{"formula": "W2Ru2Cu3Ni", "sg": "Fmmm", "xc": "r2SCAN meta-GGA", "formation energy [eV/atom]": 0.23}
{"formula": "SrPt2Ge", "sg": "P6_3/mmc", "xc": "r2SCAN meta-GGA", "V/N [Å³/atom]": 21.9}
{"formula": "BaMg2Ge2", "case": "thin film exposing the (100) face, thickness: approx. 9 Å", "xc": "vdW-DF3-opt2", "DOS near EF (about ±0.2 eV) [states/eV per atom]": 0.307}
{"formula": "Rb2MnCu2Te4", "case": "thin film exposing the (110) face, with a thickness of about 8 Å, orientation given in the ordered crystal's own axes", "xc": "r2SCAN meta-GGA", "magnetization M [Bohr magnetons per atom]": 0.33}
{"formula": "HfSn2S6", "sg": "P-31m", "case": "sheet, 1 layer", "xc": "r²SCAN+D3(BJ)", "ionization potential [eV]": 7.19}
{"formula": "haydeeite (MgH6Cu3O6Cl2)", "case": "P_O defect, sublattice concentration 1/18", "xc": "N12", "theoretical ε(lowest unoccupied) − ε(highest occupied) [eV]": 0.000}
{"formula": "Ba2Ag3In6", "sg": "P31m", "case": "neutral In-on-Ba antisite, 33-atom cell", "xc": "DFT (PBEsol)", "DOS near EF (about ±0.4 eV) [states/eV per atom]": 0.492}
{"formula": "CuTiGe", "sg": "P63mc", "xc": "DFT (PBEsol)", "V/N [Å³/atom]": 14.1}
{"formula": "K4Cu2SbBi", "sg": "Amm2", "case": "Sn_Sb defect, sublattice concentration 1/4", "xc": "PET-OMat-S (machine-learned potential)", "substitutional energy [eV]": 1.19}
{"formula": "CdZn3STe3", "sg": "Pmm2", "case": "Bi_Te defect (next to 2 Cd and 2 Zn), sublattice concentration 1/12", "xc": "DFT (PBEsol)", "remark": "doubtful: the moment doesn't fit the electron count, so bands are partly filled on this k-mesh", "total magnetization of the cell [μB]": 0.555, "maximum local spin moment [μB]": 0.111}
{"formula": "(101)-oriented Ta5Rh4Pd surface", "sg": "P4/mmm", "case": "11.2-Å-thick slab", "xc": "r2SCAN meta-GGA", "DOS near EF (about ±0.2 eV) [states/eV per atom]": 0.777}
{"formula": "In3GaPSb3", "sg": "R3m", "case": "Te substituting for P, 1 in 4", "xc": "DFT (PBEsol)", "substitutional energy [eV]": -0.04}
{"formula": "MgSe", "sg": "P4_2/mnm", "case": "P_Se defect, sublattice concentration 1/16", "xc": "DFT (PBEsol)", "substitutional energy [eV]": 2.91}
{"formula": "(100)-oriented Ga2BN3 surface", "sg": "Imm2", "case": "7.4-Å-thick slab", "xc": "HSE06 hybrid DFT", "theoretical band gap Eg [eV]": 2.96}
{"formula": "Co4V2SiGe3", "sg": "Amm2", "xc": "HSE06 hybrid DFT", "remark": "doubtful: the cell isn't fully relaxed", "DOS near EF (about ±0.4 eV) [states/eV per atom]": 0.261, "spin polarization P close to the Fermi level [%]": 41.50, "maximum local spin moment [μB]": 2.569, "mixing enthalpy with respect to I4/mmm Co2VSi2 and I4/mmm Co2VGe2 [meV atom⁻¹]": -111.4}
{"formula": "(0001)-oriented RhAl3 surface", "sg": "P6_3/mmc", "case": "3.9-Å-thick slab", "xc": "HSE06 hybrid DFT", "DOS near EF (about ±0.2 eV) [states/eV per atom]": 0.796}